Simulation summary

HSE06 predicts that Rh4Au2Ni5 (P-1) (remark: doubtful: the cell isn't fully relaxed) has a net spin moment of 0.9 Bohr magnetons per atom.

r²SCAN+D3(BJ) gives ScO2 (#12) (biaxially strained by +1.2% in the (001) plane) a V/N of 11 A^3/atom.

LDA gives Nb5MoPt4 (#123) a N(E) within ~0.2 eV of EF of 1.029 states/eV per atom.

PBEsol predicts that La5Cd2Sn (I4/mcm) (-3.6% biaxial strain in the (001) plane, other dimensions held) has a N(E) within ~0.4 eV of EF of 1.193 states/eV per atom, a strain-induced change in total energy of 28.50 meV per atom and an average in-plane stress (tensile positive) of -4.625 GPa.